Task: estimate the PET-OMAD-S (machine-learned potential) result for a Hᵢ⁰ center in Pb₄Cd₃SeTe₆ [P1̄] (28-atom supercell, referenced to the pure elements).
Answer: defect formation enthalpy ΔHf 0.77 eV

Q: What does DFT (PBEsol) give for a V_{Pd}⁰ center (site 3 of 4) in Pd₉Ag₂Sn [P4/mmm] (24-atom supercell, referenced to the pure elements)?
A: The defect formation enthalpy ΔHf is 1.41 eV.

Q: What does BEEF-vdW give for a Sbᵢ⁰ center in ordered KPbAs₀.₅Sb₀.₅ [P3m1] (24-atom supercell, referenced to the pure elements) (remark: doubtful: it includes the strain energy of another functional's geometry)?
A: The defect formation enthalpy ΔHf is 1.97 eV.

Task: estimate the DFT-LDA result for a neutral S-on-W antisite (site 1 of 2) in TaW2MoS8 [P1] (24-atom cell, from the pure elements) (remark: doubtful: it includes the strain energy of another functional's geometry).
Answer: defect formation enthalpy ΔHf 4.43 eV

Q: What does DFT (PBEsol) give for a V_{Hf}⁰ center (site 3 of 6) in Hf₆ZrCN₆ [R3m] (42-atom supercell, referenced to the pure elements)?
A: The defect formation enthalpy ΔHf is 2.81 eV.

Q: What does HSE06 hybrid DFT give for an Ag_{Mo}⁰ center (8-fold site) in Mo₃Ag [Cmmm] (Mo-rich case, periodic cell with 36 atoms) (remark: doubtful: it includes the strain energy of another functional's geometry)?
A: The defect formation enthalpy ΔHf is 1.23 eV.

Q: What does PET-OMAD-S+D3(BJ) (machine-learned potential) give for a Sc_{Al}⁰ center in ordered Sc₀.₄Ga₀.₂Al₀.₄N [R3̄m] (40-atom supercell, referenced to the pure elements)?
A: The defect formation enthalpy ΔHf is -1.23 eV.

Task: estimate the r²SCAN+SOC result for a neutral Ir vacancy in La3IrAu [Cmcm] (30-atom cell, from the pure elements) (remark: doubtful: it includes the strain energy of another functional's geometry).
Answer: defect formation enthalpy ΔHf 2.29 eV

Q: What does r²SCAN+D3(BJ)-ATM give for a Hᵢ⁰ center in ordered Ga₀.₁₂₅Al₀.₈₇₅P₀.₈₇₅As₀.₁₂₅ [Cm] (32-atom supercell, referenced to the pure elements)?
A: The defect formation enthalpy ΔHf is 1.96 eV.

Q: What does rMS-RPBEl give for a V_{La}⁰ center (site 2 of 2) in LaZnAl [Imm2] (24-atom supercell, referenced to the pure elements) (remark: doubtful: it includes the strain energy of another functional's geometry)?
A: The defect formation enthalpy ΔHf is 2.96 eV.

Q: What does HSE06 hybrid DFT give for a V_{Se}⁰ center (next to 4 Zn) in ordered Cd₀.₃₇₅Zn₀.₆₂₅S₀.₆₂₅Se₀.₃₇₅ [P1] (32-atom supercell, referenced to the pure elements)?
A: The defect formation enthalpy ΔHf is 4.01 eV.

Task: estimate the HSE06 hybrid DFT result for a Se_{Si}⁰ center in ordered Zr₀.₅Ti₀.₅SiSe [P4mm] (24-atom supercell, referenced to the pure elements) (remark: doubtful: it includes the strain energy of another functional's geometry).
Answer: defect formation enthalpy ΔHf 0.69 eV

Q: What does r2SCAN meta-GGA give for a V_{Al}⁰ center (13-fold site) in Rh₃Al₄ [R3̄m] (Rh-rich case, periodic cell with 28 atoms)?
A: The defect formation enthalpy ΔHf is 1.63 eV.

Q: What does DFT (PBEsol) give for a V_{F}⁰ center (7-fold site) in Pb₇F₁₂Cl₂ [P6̄] (42-atom supercell, referenced to the pure elements)?
A: The defect formation enthalpy ΔHf is 4.86 eV.

Task: estimate the r2SCAN meta-GGA result for a V_{N}⁰ center (site 1 of 6) in ordered Ga₀.₁₂₅Al₀.₈₇₅N [Amm2] (48-atom supercell, referenced to the pure elements).
Answer: defect formation enthalpy ΔHf 4.90 eV

Task: estimate the SevenNet-l3i5 (machine-learned potential) result for a V_{Ba}⁰ center in BaGd₂O₄ [Fd3̄m] (28-atom supercell, referenced to the pure elements).
Answer: defect formation enthalpy ΔHf 7.79 eV

Q: What does OFR2 give for a V_{Ba}⁰ center (next to 13 Ba and 1 Mg) in Ba₈Mg [I4/mmm] (Mg-rich case, periodic cell with 27 atoms) (remark: doubtful: it includes the strain energy of another functional's geometry)?
A: The defect formation enthalpy ΔHf is 0.92 eV.

Q: What does DFT (PBEsol) give for a neutral N vacancy (site 1 of 2) in Ti4N3 [I4/mmm] (35-atom cell, Ti-rich)?
A: The defect formation enthalpy ΔHf is 0.21 eV.

Task: estimate the r²SCAN+D3(BJ) result for a Zr_{Sr}⁰ center in Sr₂ZrAlO₆ [Fm3̄m] (30-atom supercell, referenced to the pure elements).
Answer: defect formation enthalpy ΔHf -3.92 eV

Q: What does r²SCAN+D3(BJ) give for a neutral Zr-on-Hf antisite (site 3 of 3) in Hf3ZrS6Se2 [P3m1] (36-atom cell, from the pure elements)?
A: The defect formation enthalpy ΔHf is 0.02 eV.

Q: What does LAK give for a neutral P-on-As antisite (next to 2 Al and 2 Ga) in Ga2Al2P3As [P1] (32-atom cell, from the pure elements) (remark: doubtful: it includes the strain energy of another functional's geometry)?
A: The defect formation enthalpy ΔHf is -0.40 eV.

Q: What does HSE06 hybrid DFT give for a Cr_{Al}⁰ center in ZnCrAlS₄ [Imma] (28-atom supercell, referenced to the pure elements) (remark: doubtful: it includes the strain energy of another functional's geometry)?
A: The defect formation enthalpy ΔHf is 0.35 eV.

Q: What does r2SCAN meta-GGA give for a Zn_{Li}⁰ center in RbLiZnSe₂ [I4̄m2] (25-atom supercell, referenced to the pure elements)?
A: The defect formation enthalpy ΔHf is 3.10 eV.

Task: estimate the r2SCAN meta-GGA result for a Co_{Al}⁰ center in Zr₂Co₂Al [P4/mbm] (30-atom supercell, referenced to the pure elements).
Answer: defect formation enthalpy ΔHf 0.56 eV

Q: What does r2SCAN meta-GGA give for a Nb_{Ta}⁰ center (site 2 of 2) in Ta₂NbV₂N₅ [P3m1] (40-atom supercell, referenced to the pure elements)?
A: The defect formation enthalpy ΔHf is 0.04 eV.

Q: What does PET-OMat-S+D3(BJ) (machine-learned potential) give for a V_{Te}⁰ center in a sheet of Cu₂TeCl₆ (36-atom supercell, referenced to the pure elements)?
A: The defect formation enthalpy ΔHf is 0.94 eV.

Q: What does r2SCAN meta-GGA give for a neutral Ir-on-K antisite in K2IrF6 [P-3m1] (27-atom cell, from the pure elements)?
A: The defect formation enthalpy ΔHf is 7.59 eV.

Task: estimate the DFT (PBEsol) result for a neutral La vacancy in LaRhSn3 [I4mm] (25-atom cell, from the pure elements).
Answer: defect formation enthalpy ΔHf 3.41 eV

Task: estimate the r2SCAN meta-GGA result for a V_{Ni}⁰ center (site 2 of 2) in HfTaNi₆ [P6̄m2] (24-atom supercell, referenced to the pure elements).
Answer: defect formation enthalpy ΔHf 1.82 eV

Task: estimate the r2SCAN meta-GGA result for a V_{Zn}⁰ center (site 1 of 4) in Hf₃CuZn₈ [Cm] (36-atom supercell, referenced to the pure elements).
Answer: defect formation enthalpy ΔHf 0.70 eV

Task: estimate the TM result for a V_{Na}⁰ center in Na₂HgBr₄ [Cmmm] (28-atom supercell, referenced to the pure elements) (remark: doubtful: it includes the strain energy of another functional's geometry).
Answer: defect formation enthalpy ΔHf 4.18 eV

Task: estimate the DFT (PBEsol) result for a Ge_{Y}⁰ center in YGe [C2/c] (Ge-rich case, periodic cell with 32 atoms).
Answer: defect formation enthalpy ΔHf 0.98 eV